monoclinic MnCdTe2 (Cm) was studied in mBJ, where its maximum local spin moment equals 4.149 μ_B.